Simulation summary

| compound | symmetry | system | theory | displacement d_max of the most displaced host atom [Å] |
|---|---|---|---|---|
| BaVO2H | P4/mmm, #123 | neutral O self-interstitial (O_i), 30-atom cell | r²SCAN | 0.987 |